First-principles data

We ran r²SCAN on orthorhombic YNiH₃ (space group Cmcm, No. 63) and found that its density is 5.38 g/cm3, its formation energy with respect to competing phases is 5 meV/atom, its atomisation energy per atom is 3.72 eV atom⁻¹ and its N(EF) is 0.18 per eV per atom. When monoclinic BiInO₄ (space group P2/c, No. 13) is calculated with r2SCAN+rVV10, the cell volume per atom is 13 Å3/atom.